Calculated properties

Compound & Symmetry & Case & Functional & Remark & Total (electronic + ionic) dielectric constant \\
\hline
Ca3SnF2 & Cmcm & - & r2SCAN+D3(BJ) & doubtful & 20.9 \\
sodium lutetium sulfide & R-3m & -3% biaxial strain in the (0001) plane & r2SCAN meta-GGA & - & 11.5 \\
K2TeI4 & I4/mmm & - & r2SCAN meta-GGA & - & 8.0 \\
Na2MgHgF6 & R3 & -0.5% uniaxial strain along [1-100] & DFT (PBEsol) & - & 6.9 \\
elpasolite K2LiAlH6 & - & at 3 GPa & r2SCAN meta-GGA & - & 7.7 \\
SrSnF6 & P312 & - & DFT (PBEsol) & - & 5.9 \\
BaSrTe2 & P4/mmm & at 1 GPa & DFT (PBEsol) & - & 12.4 \\
BaCaAuP & F-43m & - & DFT (PBEsol) & doubtful & 46.0 \\
Sc2Te2O6ClF & Pm & - & DFT (PBEsol) & - & 10.9 \\
Li2Ga2S2TeSe & C2 & - & DFT (PBEsol) & - & 9.0 \\
Sr2ThAg2S5 & C2/m & - & DFT (PBEsol) & - & 14.4 \\
MgAs2O6 & P-31m & - & DFT (PBEsol) & - & 10.3 \\